Computed values

r2SCAN predicts that Fe<sub>2</sub>Co (space group P-3m1, trigonal) has a net moment of 2.4 μB per atom.
HSE06 gives a neutral Cu vacancy in SrCuSi3 (space group I4mm) (25-atom cell) a density of states within about 0.4 eV of the Fermi level of 0.225 states/eV per atom.